Computed values

- ThSe2 (thorium(IV) selenide) in No. 62, (001) surface plane, top layer Se, then Th, from the bulk band edges: DFT-HSE06 EA 3.77 eV
- Hf3ZrN4 in P63/mmc, (0001) surface, ending in half a plane of Hf over N: DFT-r2SCAN E_surf 2.78 J/m2
- alpha-PbO2-type magnesium difluoride, S at the F position (S_F): r2SCAN with HSE06 band edges (remark: further charges may be stable) ε(+3/+1) − E_v 2.40 eV, E_c − ε(+3/+1) 7.26 eV, ε(+1/0) − E_v 3.64 eV, E_c − ε(+1/0) 6.02 eV, ε(0/-1) − E_v 5.74 eV, E_c − ε(0/-1) 3.92 eV
- FeCr2Se4(001) surface in No. 12, top layer Se, then Cr, from the bulk band edges: DFT-r2SCAN EA 4.91 eV
- La2BiCuS5(101) surface in No. 62, top layer a half-occupied layer of S, then S: DFT-r2SCAN energy of occupied surface states above the valence band maximum 0.71 eV, mean in-plane tensile surface stress -0.1 N/m
- KScO2 in No. 166, K-site vacancy (V_K): r2SCAN with HSE06 band edges (remark: further charges may be stable) ε(0/-1) − E_v 0.80 eV, E_c − ε(0/-1) 4.57 eV
- MgNiGe(100) surface in No. 62, top layer a half-occupied layer of Mg, then Ni, Ge, Ge, Ni, 2 Mg and Ni: DFT-r2SCAN E_vac − E_F 3.29 eV
- La0.75Sr0.25Rh2Ge2 in No. 139, chemically disordered alloy: DFT-r2SCAN enthalpy of mixing 2.4 meV atom⁻¹, regular solution parameter Ω 0.064 eV per shared site, crystal density 8.45 g/cc, relative volume deviation from Vegard's law -0.2 %